Computed values

With ωB97X-D3(BJ), we obtain for the gas-phase abstraction Pt(CH3)2(cod) + NH2 → Pt(cyclo[CH2CH2CHCHCH2CHCHCH])(CH3)2 + NH3 (cod: 1,5-cyclooctadiene) a C-H distance (reacting bond in the first reactant) of 1.11 Å, a C-H Mayer bond order (reacting bond in the first reactant) of 0.94, a Hirshfeld charge on the Pt in the first reactant of 0.36 e and a Hirshfeld charge on the C at the reaction site in the first reactant of -0.07 e.
With ωB97X-D3(BJ), we obtain for Co(acac)2 + CH3 → Co(CH3C(O)CHC(CH2)O)(acac) + CH4 in the gas phase (acac: acetylacetonate) a C-H distance (reacting bond in the first reactant) of 1.10 Å, a C-H Mayer bond order (reacting bond in the first reactant) of 0.95, a Hirshfeld charge on the Co in the first reactant of 0.43 e and a Hirshfeld charge on the C at the reaction site in the first reactant of -0.12 e.
Calculations on the pre-reactive complex of H with V(N(CH3)2)4 ahead of the gas-phase abstraction to V(CH3NCH2)(N(CH3)2)3 + H2 (triplet) with ωB97X-D3(BJ) yield a C-H distance (bond that the reaction breaks) of 1.10 Å, a C-H Mayer bond order (bond that the reaction breaks) of 0.94, a H-H distance (bond that the reaction forms) of 2.91 Å and a H-H Mayer bond order (bond that the reaction forms) of 0.00.
Calculations on the reactant adduct Sc(N(CH3)2)3···OH of the gas-phase abstraction leading to Sc(CH3NCH2)(N(CH3)2)2 + H2O (doublet) with ωB97X-D3(BJ) yield a C-H distance (bond that the reaction breaks) of 1.10 Å, a C-H Mayer bond order (bond that the reaction breaks) of 0.95, a O-H distance (bond that the reaction forms) of 2.88 Å and a O-H Mayer bond order (bond that the reaction forms) of 0.00.
Calculations on the reactant complex for gas-phase abstraction from Al(C2H5)3 by atomic fluorine to give Al(CH3CH)(C2H5)2 and HF (doublet) with ωB97X-D3(BJ) yield a C-H distance (bond that the reaction breaks) of 1.10 Å, a C-H Mayer bond order (bond that the reaction breaks) of 0.93, a F-H distance (bond that the reaction forms) of 2.91 Å and a F-H Mayer bond order (bond that the reaction forms) of 0.00.
Calculations on an intermediate of the gas-phase oxidative addition Ru(Me-amd)2(CO) + CH4 → RuH(Me-amd)2(CH3)(CO) (singlet, with both the old and the new bonds; Me-amd: N,N'-dimethylacetamidinate) with ωB97X-D3(BJ) yield a C-H distance (bond that the reaction breaks) of 1.13 Å, a C-H Mayer bond order (bond that the reaction breaks) of 0.85, a Ru-C distance (bond that the reaction forms) of 2.60 Å, a Ru-C Mayer bond order (bond that the reaction forms) of 0.23, a Ru-H distance (bond that the reaction forms) of 1.91 Å and a Ru-H Mayer bond order (bond that the reaction forms) of 0.17.
Calculations on the gas-phase abstraction Mo((CH3)3CN)2(N(CH3)2)2 + OH → Mo(CH3C(CH2)(CH3)N)((CH3)3CN)(N(CH3)2)2 + H2O with ωB97X-D3(BJ) yield a C-H distance (reacting bond in the first reactant) of 1.10 Å, a C-H Mayer bond order (reacting bond in the first reactant) of 0.97, a Hirshfeld charge on the Mo in the first reactant of 0.76 e and a Hirshfeld charge on the C at the reaction site in the first reactant of -0.12 e.
Calculations on the reactant complex for gas-phase abstraction from Hf(CH3O)4 by atomic fluorine to give Hf(CH3O)3(HCHO) and HF (doublet) with ωB97X-D3(BJ) yield a C-H distance (bond that the reaction breaks) of 1.11 Å, a C-H Mayer bond order (bond that the reaction breaks) of 0.90, a F-H distance (bond that the reaction forms) of 2.45 Å and a F-H Mayer bond order (bond that the reaction forms) of 0.00.